Q: What does r²SCAN on HSE06 geometries give for a copper-for-gallium substitution in hexagonal GaN (charge 0, spin 1, about Cs symmetry, nucleus: Ga with 4 N at 1.94 to 1.95 Å, 3.23 Å from the atom with the most spin, mean of 2 alike)?
A: The nuclear quadrupole coupling constant (NQCC) of gallium-69 is -3.63 MHz and the atomic spin population (Voronoi partitioning) is -0.001 electrons.

Q: What does PBEsol on HSE06 geometries give for interstitial N in β-Ga2O3 in C2/m (charge +1, spin 1, about Cs symmetry, nucleus: Ga with 5 O at 1.91 to 2.09 Å and 1 N at 2.04 Å, 2.04 Å from the atom with the most spin, mean of 2 alike) (remark: the sign means little, as η is near 1)?
A: The nuclear quadrupole coupling constant (NQCC) of gallium-69 is 9.61 MHz.

Task: estimate the PBEsol on HSE06 geometries result for a lithium-for-zinc substitution in InGaZnO4 in P2/m (Ga and Zn ordered in rows, charge +1, spin 1, about C1 symmetry, nucleus: Ga with 5 O at 1.85 to 2.10 Å, 1.98 Å from the atom with the most spin, mean of 2 alike).
Answer: nuclear quadrupole coupling constant (NQCC) of gallium-69 15.0 MHz and atomic spin population (Voronoi partitioning) -0.006 electrons